RuGaCa$_2$O$_6$ [P2$_1$/c]; r²SCAN shifted to the HSE06 gap; calculated absorption onset relative to the band gap 0.37 eV; direct optical absorption onset E$_{onset}$ at 10 μm⁻¹ 2.90 eV; optical absorption coefficient for vertical transitions at a wavelength of 589 nm 0.00 per μm; ideal solar cell efficiency for a 0.5 μm thick absorber with direct absorption only 8.5 %
Pu$_2$TlRb$_3$Se$_6$ [C2/m]; hybrid DFT (HSE06); calculated energy gap 0.59 eV
HgBa$_2$O$_2$At$_2$ [C2/m]; r²SCAN+rVV10; hole effective mass along [010] 0.68 m_e; hole eff. mass (8° from [10−1]) 0.98 m_e; hole eff. mass (15° from [101]) 2.1 m_e
GaSrSiH [P3m1]; DFT (r2SCAN); electron effective mass m* 0.29 m_e
Ga$_3$Ca$_3$SbSi$_2$O$_{14}$ [P321]; DFT (r2SCAN); single-crystal elastic constant C11 162 GPa; single-crystal elastic constant C12 84.9 GPa; single-crystal elastic constant C13 81.4 GPa; single-crystal elastic constant C33 232 GPa; single-crystal elastic constant C44 32.7 GPa; single-crystal elastic constant C14 1.7 GPa
ordered Rb1.5K0.5AuAs [Pm, no. 6]; r²SCAN+rVV10; Bader partial charge averaged over Rb sites 0.73 e; Bader partial charge averaged over K sites 0.76 e; Bader partial charge averaged over Au sites -0.55 e; Bader partial charge averaged over As sites -0.93 e
Bi2NiTeO8 [Cmmm]; hybrid DFT (HSE06); calculated energy gap 0.00 eV
Ag2BeSiO4 [Pca21]; DFT (r2SCAN); ΔE$_f$ -1.92 eV per atom
Pt15AlSn4 [P4/mmm]; DFT (r2SCAN); bulk resistivity times mean free path along the axis where the product is largest 145 ×10⁻¹⁶ Ω m²
AuCoZr [Cmcm]; DFT (r2SCAN); average cobalt spin moment with its induced spin polarisation included 0.93 μ_B
Ga$_2$Au$_9$La$_3$ [Immm]; DFT (r2SCAN); number of electrons in occupied 5d states per La atom 2.1; centroid of the occupied La 5d PDOS (E$_F$ = 0) -2.90 eV; number of electrons in occupied 4f states per La atom 0.2; centroid of the occupied La 4f PDOS (E$_F$ = 0) -2.30 eV; number of electrons in occupied 5d states per Au atom 9.6; centroid of the occupied Au 5d PDOS (E$_F$ = 0) -4.71 eV
IrBiSr$_2$O$_6$ [R-3]; hybrid DFT (HSE06); calculated energy gap 1.27 eV
Zn$_3$Co$_2$Ti$_3$ [P-62m]; DFT (r2SCAN); reflectivity at 450 nm 51 %; reflectivity at 550 nm 58 %; reflectivity at 633 nm 56 %; reflectivity at 650 nm 56 %
C14H10O5 [P-1]; r²SCAN+rVV10; mean atoms-in-molecules (AIM) basin volume for C 9.6 Å3; mean atoms-in-molecules (AIM) basin volume for H 5.1 Å3; mean atoms-in-molecules (AIM) basin volume for O 16.4 Å3
GaInMg$_2$ [Fm-3m]; DFT (r2SCAN); DOS at E$_F$ 0.28 per eV per atom
TmPbCsBr$_6$ [P312]; r²SCAN+rVV10 (remark: 4f levels left out); calculated minimum vertical gap between the valence and conduction bands 4.43 eV
Rh$_3$RuNi$_2$ [Fddd]; DFT (r2SCAN); volume per atom 12.8 Å³/atom
SnPuRbS$_3$ [P2$_1$/m]; r²SCAN+rVV10; depth of the other spin channel's band edge below the valence band maximum 0.70 eV; energy separation between the spin-up and spin-down conduction band minima 0.16 eV
In$_2$BiSbTe$_4$ [P2/m]; r²SCAN+rVV10; absolute value of eQV_zz/h at the antimony nucleus 16.6 MHz; frequency of the uppermost Sb NQR line 4.91 MHz
Cr$_2$MgSe$_4$ [Fd-3m]; r²SCAN shifted to the HSE06 gap; static index of refraction (electronic only) 2.80; high-frequency relative permittivity 7.84; refractive index at a wavelength of 589 nm 3.34; direct optical absorption onset E$_{onset}$ at 1 μm⁻¹ 2.17 eV; calculated absorption onset relative to the band gap 0.61 eV; direct optical absorption onset E$_{onset}$ at 10 μm⁻¹ 2.44 eV
Ba$_3$Ge$_2$Te$_6$ [I4/mmm]; r²SCAN+rVV10; volume per atom 37.1 Å³/atom
Ru$_2$VY [P4/mmm]; DFT (r2SCAN); real dielectric function ε$_1$(633 nm) 6.1; imaginary part of the dielectric constant at a wavelength of 633 nm 36
AgK$_2$CsS$_2$ [Pnnm]; r²SCAN+rVV10; nearest-neighbour bond length d(Ag–S) 2.34 Å; nearest-neighbour bond length d(K–S) 3.08 Å; nearest-neighbour bond length d(Cs–S) 3.62 Å
C13H9CdN5S5 [P-1]; r²SCAN+rVV10; electron effective mass at 5° from [10−1] 23 m_e